First-principles data

formula & symmetry & case & measured & theory & remark & result \\
\hline
V₃GaC & No. 63 & - & - & optB88-vdW & - & density of states within about 0.2 eV of the Fermi level 0.632 states/eV per atom \\
BaBiPO₆ & No. 149 & - & - & r2SCAN & - & lattice constant a 5.157 Å; lattice constant c 5.720 Å; density 5.967 g/cm³; mean distance to the nearest neighbour 1.881 Å \\
Au2CdGeSe3Te & Cm & - & - & PET-MAD-S 1.6 (machine-learned potential) & - & lowest optical phonon at the zone centre (negative if imaginary) 28.05 cm⁻¹ \\
Sc₃Co₂Zn & No. 123 & - & - & PBEsol & - & density 5.604 g/cm³; mean distance to the nearest neighbour 2.691 Å; lattice constant a 3.102 Å; lattice constant c 9.794 Å; mean distance from the Sc site to its first shell of neighbours 2.878 Å \\
CoPt & P4/nmm & - & CoPt (P4/mmm): band gap = 0 eV (metallic, no gap) & HSE06 & - & theoretical band gap 0.00 eV \\
SnTeSe & No. 156 & - & - & HSE06+D3(BJ) & - & theoretical band gap 0.00 eV \\
Mg₂NiCd & No. 225 & - & - & HSE06 & - & theoretical band gap 0.00 eV \\
V3C & Cmcm & - & - & optB86b-vdW & doubtful: it includes the strain energy of another functional's geometry & formation energy -0.39 eV/atom \\
Sc₄ZrLi₅ & No. 123 & - & - & BEEF-vdW & - & volume 20.5 Å³/atom \\
3R-CuAlO₂ & - & uniaxially strained by +1% along [11̄00] & - & r2SCAN & - & energy relative to the unstrained cell 0.805 meV/atom; uniaxial stress, positive in tension 2.882 GPa \\
LiAuH₂S₂ & No. 6 & - & - & optB86b-vdW & - & mean electron effective mass 0.25 m_e \\
Mg₂AlBiO₆ & No. 146 & -0.8% biaxial strain parallel to (0001) & - & HSE06 & - & volume 10.4 Å³/atom \\
MoMnAs & P42/mmc & - & - & r2SCAN+rVV10 & - & density of states within about 0.4 eV of the Fermi level 0.417 states/eV per atom; energy relative to the F-43m order 206.7 meV/atom \\
ZrTiSe₃Te & No. 8 & at p = 4.5 GPa & - & r2SCAN+rVV10 & - & theoretical band gap 0.00 eV \\
Ba₃SrTi₄O₁₀ & No. 139 & - & - & HSE06 & - & volume 14.0 Å³/atom \\
GaAl₃P₄ & No. 25 & +0.75% biaxial strain parallel to (100) & - & PBEsol & - & volume 20.6 Å³/atom \\
Co7Pd & P-6m2 & - & - & r2SCAN & - & density of states within about 0.2 eV of the Fermi level 0.788 states/eV per atom; spin polarisation near the Fermi level -68.23 %; largest spin moment on one atom 1.911 μB \\
Pb₃STe₂ & No. 164 & - & - & N12 & - & formation energy -0.34 eV/atom \\
Pt₇Ni & No. 225 & - & - & mBEEF & doubtful: it includes the strain energy of another functional's geometry & formation energy -0.06 eV/atom \\
Ba₂LuWO₆ & No. 123 & P4/mmm-type order, 67% pairs of dissimilar atoms & - & r2SCAN & - & volume 14.6 Å³/atom \\
Rb₃NiO₂ & No. 136 & uniaxially strained by +0.75% along [110] & - & PBEsol & - & theoretical band gap 0.00 eV \\
V2CrP6 & P6/mmm & - & - & LDA & - & density of states within about 0.2 eV of the Fermi level 1.008 states/eV per atom \\
PbHgS2 & P3m1 & - & - & PET-MAD-S 1.6 (machine-learned potential) & - & formation energy -0.34 eV/atom \\
SnSb & No. 53 & - & - & AM05 & - & density of states within about 0.4 eV of the Fermi level 0.486 states/eV per atom \\
TaVGe & No. 74 & - & - & HSE06 & - & lowest optical phonon at the zone centre (negative if imaginary) 104.7 cm⁻¹ \\
NiCuAl₄ & No. 156 & - & - & r2SCAN & - & lattice constant a 2.775 Å; lattice constant c 12.41 Å; density 4.619 g/cm³; mean distance to the nearest neighbour 2.549 Å \\
ZrTa2Mo2C5 & C2/m & +3% biaxial strain in the (100) plane, other dimensions held & - & PBEsol & - & theoretical band gap 0.00 eV \\
ε-Au₃In & - & +1.5% biaxial strain parallel to (001) & - & r2SCAN & - & longest distance from In to its first shell of neighbours 3.058 Å; strain normal to the (001) plane -2.236 % \\
GaAl₅P₄As₂ & No. 8 & -1% biaxial strain parallel to (001) & - & LDA & - & mean electron effective mass 0.39 m_e \\
CdSb₄Te₇ & No. 164 & - & - & HSE06 & - & theoretical smallest direct gap 0.463 eV \\
Y₂MnAl₄Ge₂ & No. 139 & - & - & PBEsol & - & density of states within about 0.2 eV of the Fermi level 0.605 states/eV per atom; spin polarisation near the Fermi level -36.60 %; largest spin moment on one atom 1.093 μB \\
RhNiCuAl₂ & No. 156 & at p = 3 GPa & - & r2SCAN & - & volume 13.6 Å³/atom \\